Computed values

GGA-PBEsol run on Pd4 W1 (I4/m), (001) face, 3.8 Å slab finished: DOS within ~0.2 eV of EF = 1.011 states/eV per atom
HSE run on Hf1 N2 Ta1 (P-3m1), (10-10) face, 7.7 Å slab finished: DOS within ~0.2 eV of EF = 0.414 states/eV per atom
HSE run on V8Ru (I4/mmm), (110) surface, 12.6 Å film finished: DOS within ~0.2 eV of EF = 0.857 states/eV per atom
r²SCAN run on Sc5ZrRu6 (Immm), (001) surface, 13.5 Å film finished: DOS within ~0.2 eV of EF = 0.581 states/eV per atom
r²SCAN run on Co5 Pd1 (P4/mmm), (110) face, 7.2 Å slab finished: DOS within ~0.2 eV of EF = 0.833 states/eV per atom, spin polarisation near the Fermi level = -59.10 %, maximum spin magnetic moment on a single atom = 2.092 μB
OFR2 run on Pt5 Rh2 (C2/m), (001) face, 12.2 Å slab finished: DOS within ~0.2 eV of EF = 1.862 states/eV per atom
LDA run on MnB (Cmcm) finished: DOS within ~0.2 eV of EF = 0.697 states/eV per atom, mean carrier speed at the Fermi energy = 2.573 10⁵ m/s, spin polarisation near the Fermi level = 24.49 %, maximum spin magnetic moment on a single atom = 1.655 μB
HSE run on Co1 Si1 Zr1 (Pnma), (010) face, 3.8 Å slab finished: DOS within ~0.2 eV of EF = 0.494 states/eV per atom
r²SCAN run on Co2PdNi (I-4m2), (100) surface, 3.6 Å film finished: DOS within ~0.2 eV of EF = 1.065 states/eV per atom, maximum spin magnetic moment on a single atom = 2.150 μB
rev-vdW-DF2 run on Ag1 Sr2 (Pnma), (001) face, 11.1 Å slab finished: DOS within ~0.2 eV of EF = 0.587 states/eV per atom
PBEsol+U run on Pt1 Si1 Sm1 (I41md) finished: DOS within ~0.2 eV of EF = 1.212 states/eV per atom, spin polarisation near the Fermi level = 53.71 %, maximum spin magnetic moment on a single atom = 5.173 μB
LDA run on Co5Cu2 (R-3m), (11-20) surface, 6.2 Å film finished: DOS within ~0.2 eV of EF = 1.103 states/eV per atom, spin polarisation near the Fermi level = -66.93 %, maximum spin magnetic moment on a single atom = 1.832 μB
r²SCAN+D4+SOC run on Al1 Au2 Sr2 (Fdd2), (100) face, 10.8 Å slab finished: DOS within ~0.2 eV of EF = 0.440 states/eV per atom
r²SCAN+D3(BJ)-ATM+SOC run on Al1 C1 Ta2 (R3m), (11-20) face, 9.2 Å slab finished: DOS within ~0.2 eV of EF = 0.429 states/eV per atom
r²SCAN run on Ag3 Al2 Cu2 (R3m), (11-20) face, 4.2 Å slab finished: DOS within ~0.2 eV of EF = 0.458 states/eV per atom
r²SCAN run on HfTa2Ge2 (P4/mbm), (100) surface, 6.9 Å film finished: DOS within ~0.2 eV of EF = 0.810 states/eV per atom
HSE run on Pd5 Zn4 Zr1 (P4/mmm) finished: DOS within ~0.2 eV of EF = 0.367 states/eV per atom
r²SCAN run on Cr1 Fe1 V1 (P4/nmm) (remark: doubtful) finished: DOS within ~0.2 eV of EF = 0.487 states/eV per atom, spin polarisation near the Fermi level = -0.66 %, maximum spin magnetic moment on a single atom = 2.312 μB
r²SCAN run on Al4 Mo1 Ru1 (Cmmm), (010) face, 8.5 Å slab finished: DOS within ~0.2 eV of EF = 0.247 states/eV per atom
GGA-PBEsol run on Ag2 Sc1 Zn1 (Cmcm) finished: DOS within ~0.2 eV of EF = 0.587 states/eV per atom
HSE run on Au1 Zr8 (I4/mmm), (100) face, 4.8 Å slab finished: DOS within ~0.2 eV of EF = 0.987 states/eV per atom
r²SCAN run on Fe (P6/mmm), (11-20) surface, 9.5 Å film finished: DOS within ~0.2 eV of EF = 0.860 states/eV per atom, spin polarisation near the Fermi level = -66.91 %, maximum spin magnetic moment on a single atom = 2.980 μB
r²SCAN run on Pt1 Sc6 Te2 (P-62m), (10-10) face, 20.1 Å slab finished: DOS within ~0.2 eV of EF = 1.065 states/eV per atom
HLE17 run on Cu2 Hf1 Si2 (I4/mmm), (100) face, 5.5 Å slab (remark: doubtful) finished: DOS within ~0.2 eV of EF = 0.335 states/eV per atom